{"compound": "Ta2Ru3Pt3", "space_group": "#47", "method": "DFT (r2SCAN)", "mean Bader basin volume (Ta) [Å³]": 11.9, "mean Bader basin volume (Ru) [Å³]": 14.7, "mean Bader basin volume (Pt) [Å³]": 17.1}